Simulation summary

* α-quartz SiO₂ [P3₂21, trigonal], vacancy-F pair (V(Si)–F(O)), defect charge -2, electron spin 1/2, point symmetry ~C1: DD-PBE0 on HSE06 geometries (remark: HSE06, which gave the structure, may spread the hole too far) summed spin population Σρ(F) 0.00 electrons, summed spin population Σρ(O) 0.99 electrons, summed spin population Σρ(Si) 0.01 electrons
* diamond cubic Si, F-vacancy pair (Fᵢ–V(Si)), 0 charge state, S = 1/2, symmetry close to Cs: DD-PBE0 on HSE06 geometries summed spin population Σρ(F) 0.04 electrons, summed spin population Σρ(Si) 0.96 electrons
* wurtzite GaN, F-F pair (Fᵢ–Fᵢ), -1 charge state, S = 1/2, symmetry close to Cs: HSE summed spin population Σρ(F) 0.07 electrons, summed spin population Σρ(Ga) -0.01 electrons, summed spin population Σρ(N) 0.94 electrons